Computed values

| compound | symmetry | system | theory | remark | me* [mₑ] | observed |
|---|---|---|---|---|---|---|
| Sn2Ge2SSe3 | Pm | ultrathin sheet, 1L nanosheet | DFT-LDA | - | 0.43 | - |
| Mg4ZrGeO8 | I-4 | - | r2SCAN meta-GGA | - | 0.41 | - |
| CsRbNi2Cl6 | P-6m2 | - | DFT (PBEsol) | doubtful | 2.67 | - |
| germanium monohydride | P-3m1 | - | MS2 | - | 0.09 | - |
| Cs3BiSbBr9 | P3m1 | - | DFT (PBEsol) | - | 0.36 | - |
| BiSbP2O8 | Pm | - | DFT-LDA | doubtful | 0.90 | - |
| In3Ga2P3As2 | Imm2 | - | RPBE | - | 0.04 | - |
| ScAl2InN4 | Pmmm | - | r2SCAN meta-GGA | doubtful | 0.34 | - |
| Cu2In2STe3 | C2 | - | r2SCAN meta-GGA | - | 0.05 | - |
| InTe | R3m | sheet, 2 layers | r2SCAN+D3(BJ) | - | 0.32 | - |
| RbKSn8P6O24 | R3 | - | r2SCAN meta-GGA | doubtful: the result may have an error that comes from the set-up or the analysis | 1.32 | - |
| CuAgAl2S2Se2 | P1 | - | DFT (PBE) | - | 0.16 | - |
| Na5Li3F8 | I4/mmm | - | DFT (PBEsol) | - | 0.62 | - |
| HfSnS4 | Imma | - | r2SCAN meta-GGA | - | 0.24 | - |
| ZrCl4 | P2/c | - | DFT-LDA | - | 1.65 | - |
| BaSrZrTiO6 | Pmmm | - | DFT (PBE) | - | 0.64 | - |
| CdCl2 | R-3m | - | PBE+D3(BJ) | - | 0.37 | - |
| InSc3O6 | R3 | - | DFT (PBEsol) | - | 0.57 | - |
| ZnCdV2O7 | C2 | - | DFT (PBE) | - | 1.88 | - |
| rhombohedral bismuth(III) telluride | R-3m | - | DFT (PBEsol) | - | 0.09 | electron mass = 0.58 m_e (tetradymite, density-of-states) |
| Ge2SnSiO8 | P1 | - | r2SCAN+D3(BJ) | - | 0.54 | - |
| Sn3S2Se4 | Cm | - | PBE+D3(BJ) | - | 0.29 | - |
| Sn2GeSiC2N8 | Pm | - | DFT-LDA | - | 0.45 | - |
| scandium aluminate | R3c | - | DFT (PBE) | doubtful | 2.78 | - |
| YSc3AlInN6 | Pmm2 | - | DFT (PBEsol) | - | 0.35 | - |
| Sc2InAl2N5 | Cm | - | vdW-DF-cx | - | 0.54 | - |
| GaAlO3 | R32 | - | DFT-LDA | - | 0.34 | - |
| Sn2GeSeTe2 | P3m1 | - | DFT (PBE) | - | 0.37 | - |
| NaSc2AgO4 | C2/m | - | DFT-LDA | - | 0.49 | - |
| KTl2Bi3S6 | C2/m | - | DFT (PBEsol) | doubtful: it relaxed to a cell whose proportions differ from the given one's by over 8% | 0.20 | - |
| BaNaCuO2 | C2/c | - | DFT (PBE) | doubtful | 0.80 | - |
| LiAgS | I4/mmm | - | DFT (PBEsol) | - | 0.35 | - |